DFT results

low-density a-InGaZnO$_4$ model with ρ = 5.24 g·cm⁻³, O atom (of a hydroxyl; neighbours Zn at 2.05 Å (which has 4 O), In at 2.16 Å (5 O); H at 0.962 Å; 0.96 Å from the defect) at interstitial H (charge -1; as a hydroxyl; nearest metals Zn at 2.7 Å, In at 2.8 Å, Ga at 2.8 Å, In at 3.0 Å and Zn at 3.1 Å) by DFT (r2SCAN) (remark: not checked against measurements; a learned potential made the glass; metals trap two of the electrons, and in HSE06 such forms are almost never as stable as charge +1; includes a lasting rearrangement of the glass; without the cell's charged background, about 0.2 eV higher per unit of positive charge; with the core hole its sign may differ) -> initial-state O 1s binding energy relative to the average for oxygen in the defect-free film 0.64 eV, ΔE$_B$(O 1s, initial state) with respect to the same site in the defect-free cell 0.61 eV